At the r2SCAN on r2SCAN+rVV10 geometries level, a surface N atom (bonded to 2 Si, and to Ni of the adsorbate; 1.5 Å below the adsorbate-free surface's top heavy atom) beside the adsorbed product of the step N-H* + NiCp2 → N-Ni(C5H5)* + CpH on β-Si₃N₄ (0001) with surface densities of 6.0 nm⁻² for NH₂ and 6.0 nm⁻² for NH (adsorbed at an areal density of 0.67/nm²) (remark: the product may have lower forms) shows a Bader charge on N in the ground state of -2.06 e and a Bader charge on core-ionised N, counting the hole's positive charge of -1.61 e.
According to r2SCAN on r2SCAN+rVV10 geometries, an N atom (in C9H17N2Zr; bonded to 2 C and Zr) of the adsorbed product of the step O-H* + ZrCp(NMe2)3 → O-Zr(C5H5)(NMe2)2* + HNMe2 on a-HfO₂ functionalized with OH at 6.7 groups/nm² (adsorbed at an areal density of 0.84/nm²) (remark: one small patch, and a learned potential made the glass; the product may have lower forms) has a Bader charge on N in the ground state of -1.27 e, a Bader charge on core-ionised N, counting the hole's positive charge of -1.20 e and an adsorbate Bader electron gain in the core-hole state (overstates charge transfer) of 0.18.